First-principles data

## m-HfO₂, molybdenum interstitial, net spin 1 μB at charge +3 and 2 μB at charge +2, in a metastable form at charge +2
r2SCAN + one-dimensional multiphonon theory with HSE06 coupling results
remark: a lower electronic state was found; the host also self-traps holes; the repulsion is overstated; such values missed their lab check badly, and real capture can be far faster
direct multiphonon capture cross-section at 300 K (hole capture at charge +2): 1.3e-24 cm²